First-principles data

VCoB4 in R3m, rhombohedral; DFT (r2SCAN); total magnetic moment per atom 0.0 μB/atom
Sr2MoO5 in Pnma; DFT (r2SCAN); total magnetic moment per atom 0.0 μB/atom
Ba5Ti4Ge(BO3)10 in C2/c, monoclinic; r2SCAN+rVV10; total magnetic moment per atom 0.0 μB/atom
CoAl2Se4 in Fd-3m, cubic; r2SCAN+rVV10; total magnetic moment per atom 0.0 μB/atom
Sr4ON2 in P21/c, monoclinic; DFT (r2SCAN); total magnetic moment per atom 0.0 μB/atom
Zn2Ti3O8 in P63mc; DFT (r2SCAN); total magnetic moment per atom 0.0 μB/atom
HfCo6Pd8 in P-3; DFT (r2SCAN) (remark: the magnetic order is undecided); total magnetic moment per atom 0.8 μB/atom
NiV2O6 in P42/mnm, tetragonal; r2SCAN+U; total magnetic moment per atom 0.0 μB/atom
MnNi2 in Immm, orthorhombic; DFT (r2SCAN); total magnetic moment per atom 0.0 μB/atom
half-Heusler LiInGe in F-43m, cubic; DFT (r2SCAN); total magnetic moment per atom 0.0 μB/atom
BiSnF5 in Pmn21; r2SCAN+rVV10; total magnetic moment per atom 0.0 μB/atom
Mn4Fe2Ga3 in P-3m1, trigonal; DFT (r2SCAN); total magnetic moment per atom 2.1 μB/atom
Li4MnSi2O7 in Cc, monoclinic; hybrid DFT (HSE06); total magnetic moment per atom 0.4 μB/atom
Sn2GeSi in Cm; DFT (r2SCAN); total magnetic moment per atom 0.0 μB/atom
BaSnSb2S6 in P-31c, trigonal; DFT (r2SCAN); total magnetic moment per atom 0.0 μB/atom
Sr2PtGe in Amm2, orthorhombic; r2SCAN+rVV10; total magnetic moment per atom 0.0 μB/atom
CdSe in Fm-3m; r2SCAN+rVV10; total magnetic moment per atom 0.0 μB/atom
Co2GaAs in P-6m2, hexagonal; DFT (r2SCAN); total magnetic moment per atom 0.0 μB/atom
La2ZnZrO6 in Cmc21; r2SCAN+rVV10; total magnetic moment per atom 0.0 μB/atom
SrZr3CS5 in Cmcm, orthorhombic; DFT (r2SCAN); total magnetic moment per atom 0.0 μB/atom
ZnBeSe2 in Pna21, orthorhombic; DFT (r2SCAN); total magnetic moment per atom 0.0 μB/atom
Ta3V in Pm-3n; DFT (r2SCAN); total magnetic moment per atom 0.0 μB/atom
SnMoN in P4/nmm; r2SCAN+rVV10; total magnetic moment per atom 0.0 μB/atom
Fe4Al in I4/m, tetragonal; DFT (r2SCAN); total magnetic moment per atom 2.0 μB/atom